DFT results

Task: estimate the r2SCAN + spin-orbit coupling result for Cs3RbCd2H8 in No. 164.
Answer: spin-splitting energy ΔE (VB) 0.00 meV, k-linear spin-splitting coefficient of the valence band 0.00 eV Å, spin-splitting energy ΔE (CB) 0.00 meV and CB spin-splitting coefficient α 0.00 eV Å

Q: What does r2SCAN + spin-orbit coupling give for Mg2ZnTeO6 in R3?
A: The spin-splitting energy ΔE (VB) is 5 meV and the spin-splitting energy ΔE (CB) is 0.00 meV.

Task: estimate the r2SCAN + spin-orbit coupling result for CsNaCeSe3 in No. 11.
Answer: spin-splitting energy ΔE (VB) 0.00 meV, k-linear spin-splitting coefficient of the valence band 0.00 eV Å, spin-splitting energy ΔE (CB) 0.00 meV and CB spin-splitting coefficient α 0.00 eV Å

Task: estimate the r2SCAN + spin-orbit coupling result for Ba2Cd2As2O in No. 194.
Answer: spin-splitting energy ΔE (VB) 0.00 meV, k-linear spin-splitting coefficient of the valence band 0.00 eV Å, spin-splitting energy ΔE (CB) 0.00 meV and CB spin-splitting coefficient α 0.00 eV Å